Calculated properties

Q: What does PBE give for Ta2CTe2 (P-3m1)?
A: The mean atomic volume is 21 Å3/atom.